Simulation summary

monoclinic OsSi2 (space group C2/m, monoclinic) was studied in r²SCAN, where its real part of the dielectric function at 633 nm equals 20 and its imaginary relative permittivity (2nk) at 633 nm equals 2.3.
Within r²SCAN, monoclinic Y4TeSe2S (space group P2/m, monoclinic) is found to have a real part of the dielectric function at 633 nm of -6.1 and an imaginary relative permittivity (2nk) at 633 nm of 8.4.
Within r²SCAN, tetragonal Hf3Pd12Cu (space group P4/mmm, tetragonal) is found to have a real part of the dielectric function at 633 nm of 23 and an imaginary relative permittivity (2nk) at 633 nm of 28.
Within r²SCAN, FePd3 (space group P63/mmc) is found to have a real part of the dielectric function at 633 nm of -10 and an imaginary relative permittivity (2nk) at 633 nm of 34.